Calculated properties

We ran r²SCAN+rVV10 on C7H3NO4Pb (P21/c) and found that its hole mass (along c) is 2.5 m_e, its hole mass (along b) is 4.6 m_e and its hole mass (along a) is 18 m_e.